r2SCAN+rVV10 predicts that TiP2O6 (P2_1/c) has a net magnetization of 0.00 Bohr magnetons per atom. HSE06 hybrid DFT predicts that Li2SiN2 (P-3m1) has a net magnetization of 0.00 Bohr magnetons per atom. HSE06 under pressure (with r2SCAN's cells and pressures) gives defect chalcopyrite HgAl2S4 a HSE06 bandgap deformation potential dE_g/dlnV of -4.30 eV. r2SCAN+rVV10 gives YBiCl6 (P-3) a density ρ of 4.37 g/cm³, a formation energy ΔE_cp relative to the most competing phases of 5 meV/atom and a cohesive energy per atom of 3.80 eV/atom. r2SCAN+rVV10 predicts that KCo2Se2 (Pnma) has an atomic volume of 20.2 Å3/atom. r2SCAN+rVV10 gives K2SnSiTe4 (I-42m) a density ρ of 4.51 g/cm³, a formation energy ΔE_cp relative to the most competing phases of 22 meV/atom and a cohesive energy per atom of 3.15 eV/atom. r2SCAN meta-GGA predicts that LaPdAs (I41md) has a net magnetization of 0.00 Bohr magnetons per atom. r2SCAN meta-GGA gives YScB4 (P6/mmm) an atomic volume of 11.1 Å3/atom. r2SCAN meta-GGA predicts that Ti3AlB2 (Pmmm) has an atomic volume of 12.4 Å3/atom. r2SCAN meta-GGA predicts that Zr3Ni7B2 (R-3m) has a formation enthalpy of -0.46 eV/atom. HSE06 hybrid DFT predicts that Bi2HfO4F2 (I4/mmm) has a net magnetization of 0.00 Bohr magnetons per atom. r2SCAN+U predicts that MnRuO4 (P2_1/c) has a max. atomic moment of 2.65 μ_B and a spontaneous magnetization of 0.00 T. r2SCAN+rVV10 predicts that K3FeO3 (C2/m) has a computed E_g^dir of 2.11 eV. r2SCAN meta-GGA gives TaReIr (P6_3/mmc) a net magnetization of 0.00 Bohr magnetons per atom. r2SCAN meta-GGA gives K2PdTe2 (Immm) a density ρ of 4.46 g/cm³, a formation energy ΔE_cp relative to the most competing phases of -32 meV/atom and a cohesive energy per atom of 3.02 eV/atom. r2SCAN meta-GGA predicts that KScW2O8 (C2/c) has a density ρ of 6.48 g/cm³ and a formation energy ΔE_cp relative to the most competing phases of -25 meV/atom. GGA-PBE gives TmCoIrB2 (Fdd2) an elastic shear modulus of 41 GPa and a Young's modulus of 114 GPa. r2SCAN meta-GGA predicts that CaSc2Ni7Be2 (R-3m) has a formation enthalpy of -0.38 eV/atom. GGA-PBEsol gives Ti2Te (C2/m) an atomic volume of 19.7 Å3/atom. r2SCAN meta-GGA gives Ni2SnSi (Pmmn) a formation enthalpy of -0.30 eV/atom. r2SCAN+rVV10 predicts that EuSO4 (I-4) has a net magnetization of 1.17 Bohr magnetons per atom. GGA-PBE gives cubic BaTiO3 a density ρ of 5.96 g/cm³, a formation energy ΔE_cp relative to the most competing phases of 13 meV/atom and a cohesive energy per atom of 6.40 eV/atom. In the lab, it shows a density of 6.017 g/cm³ (cubic, above 393 K). GGA-PBE predicts that ThAu2Si2 (I4/mmm) (NM calculation) has a computed E_gap of 0.00 eV. r2SCAN+rVV10 predicts that AgScSe2 (I4_1md) has a density ρ of 5.88 g/cm³, a formation energy ΔE_cp relative to the most competing phases of 64 meV/atom and a cohesive energy per atom of 4.42 eV/atom. Experiment gives AgScSe2 (orthorhombic, AgErSe2 type, P212121) a density of 5.33 g/cm³ (X-ray density). r2SCAN+rVV10 gives CaCO3 (P-1) a formation enthalpy of -2.47 eV/atom. In the lab, CaCO3 (R-3c) shows a formation enthalpy of -1207.6 kJ/mol, or -2.5032 eV/atom (298 K). r2SCAN meta-GGA predicts that BaCaF4 (Pnma) has an atomic volume of 14.8 Å3/atom. r2SCAN+rVV10 gives Mg2NBr (R-3m) a formation enthalpy of -1.18 eV/atom. r2SCAN meta-GGA predicts that AuV2S4 (Imm2) has a max. atomic moment of 1.02 μ_B, a spontaneous magnetization of 0.00 T and a magnetic energy difference ΔE = E_other − E_FM (lowest-energy other order) of -50 meV per magnetic atom. r2SCAN meta-GGA gives TiMnH4 (P4/mmm) a formation enthalpy of -0.29 eV/atom. r2SCAN meta-GGA predicts that BaZnSi (P6_3/mmc) has a formation enthalpy of -0.47 eV/atom. r2SCAN meta-GGA predicts that KCu3Se2 (P-3m1) has a density ρ of 4.22 g/cm³, a formation energy ΔE_cp relative to the most competing phases of 36 meV/atom and a cohesive energy per atom of 3.44 eV/atom. r2SCAN meta-GGA gives antiperovskite Gd3AlC a compression modulus of 75 GPa.